First-principles data

formula & functional & remark & per-path rate constant for hopping in the lowest-barrier direction at 25 °C [s⁻¹] & per-path rate constant for hopping in the lowest-barrier direction at 100 °C [s⁻¹] & per-path rate constant for hopping in the lowest-barrier direction at 250 °C [s⁻¹] & per-path rate constant for hopping in the lowest-barrier direction at 400 °C [s⁻¹] \\
\hline
isolated W adatom on Ru(0001) under 3% biaxial compressive strain & transition-state theory on RPBE with r²SCAN+rVV10's prefactor & not checked against measurements & 230 & 24000 & 4.7e+06 & 8.9e+07 \\
single adatom of Mo on Cu(100) with one quarter of its top-layer sites taken by Zr & transition-state theory on r²SCAN+rVV10 & not checked against measurements; the adatom is metastable, as it's lower once it enters or rearranges the surface; functionals disagree on its spin; the added element's arrangement is assumed; the prefactor is assumed, and may be tenfold off & 1.5e+07 & 2.5e+08 & 6.8e+09 & 4.5e+10 \\